Simulation summary

- O vacancy in the interfacial region between HfO2 and the Ga-terminated GaAs(001) substrate, 0.4 Å into the amorphous HfO2 from interface 2, the lower cation-terminated (001) face of GaAs against HfO2, at a site bonded to 2 Ga + 1 Hf: DFT-HSE06 (remark: one site in one model; a metastable level; a lower structure may be missing; this method missed its lab check) defect transition level above the valence band of GaAs for charge +2 → +1, without lattice relaxation after the transition 1.14 eV, lattice relaxation energy following the vertical +2 → +1 transition 0.77 eV, configuration coordinate displacement ΔQ for the +2/+1 transition 6.6 amu^½ Å